Computed values

Within hybrid DFT (HSE06), AgScCa2S4 (P2/m) (+2.4% uniaxial strain along [100]) is found to have a theoretical band gap of 1.55 eV.
C10H10Cl4N2Pt (C2/m) was studied in HSE06+D3(BJ), where its theoretical band gap equals 1.99 eV.
Within DFT (r2SCAN), AuS (P21/c) is found to have a theoretical band gap of 0.46 eV.
InKS2 (Pccn) (on the lattice of AgInS2) was studied in hybrid DFT (HSE06) (remark: doubtful: a control may not isolate what it is meant to, or may not be quite as described), where its theoretical band gap equals 2.57 eV.
Within DD-RSH-CAM, TlKI2 (R-3m) (at 8 GPa) is found to have a theoretical band gap of 3.56 eV.
PdFeBaP2 (F222) was studied in optB88-vdW, where its theoretical band gap equals 0.00 eV.
Within r2SCAN+rVV10+SOC, Ni4W3NbGe4 (Pm) is found to have a theoretical band gap of 0.00 eV.
Cd4BeS5 (I-4) (+2.25% biaxial strain in the (001) plane, other dimensions held) was studied in DFT (PBEsol), where its theoretical band gap equals 1.37 eV.
Within TASK, GeSe2 (P41212) (+4.5% shear strain between [100] and [001]) is found to have a theoretical band gap of 1.84 eV. Measurements on unstrained GeSe2 (amorphous) find an optical gap of 2.25 eV.
Within DFT (r2SCAN), MoMgF6 (Fm-3m) is found to have a theoretical band gap of 0.00 eV.
Within DFT (r2SCAN), TaTe3Se (Ama2) is found to have a theoretical band gap of 0.00 eV.
Within HISS, MnLaSbO6 (P312) (at 9 GPa) is found to have a theoretical band gap of 5.05 eV.
Cu4AsN7 (R3) was studied in hybrid DFT (HSE06), where its theoretical band gap equals 0.00 eV.
Within DFT (r2SCAN), GaZr6N (R-3) (on the lattice of Ti6GaN) is found to have a theoretical band gap of 0.00 eV.
Within MN15, Ga2InAg3Se6 (I-4) is found to have a theoretical band gap of 2.31 eV.
Within CAM-B3LYP, ordered InP0.4Sb0.6 (Imm2) is found to have a theoretical band gap of 2.58 eV.
Sc6TeO12 (R-3) was studied in hybrid DFT (HSE06), where its theoretical band gap equals 5.53 eV.
AsS2 (C2/m) was studied in vdW-DF2, where its theoretical band gap equals 0.91 eV.
Within rev-vdW-DF2, Ru3Ti5 (P4/mmm) is found to have a theoretical band gap of 0.00 eV.
NbSnS2Se2 (C2/m) (+1.5% shear strain between [010] and [001]) was studied in HSE06+D3(BJ), where its theoretical band gap equals 0.00 eV.
Within DFT (r2SCAN), GaAl2Se3 (C2/m) (on the lattice of GaAl2Te3) is found to have a theoretical band gap of 1.51 eV.
NaSbSe2 (R-3m) was studied in hybrid DFT (HSE06), where its theoretical band gap equals 1.19 eV. Experiment gives NaSbSe2 (Fm-3m) a band gap of 1.3 eV (298 K, approximate).
Within hybrid DFT (HSE06), CaSn2Te3 (Immm) is found to have a theoretical band gap of 0.95 eV.
Within vdW-DF-cx, Sc5PSe4 (I4/m) (-1.6% uniaxial strain along [100]) is found to have a theoretical band gap of 0.00 eV.